Calculated properties

Formula, Symmetry, Theory, Remark, Result
sulvanite-type copper tantalum sulfide, -, PBEsol, -, cell volume per atom 20.0 A^3/atom
InRhLi2O4, #164, PBEsol, doubtful, harmonic mean of the directional hole effective masses 6.846 m_e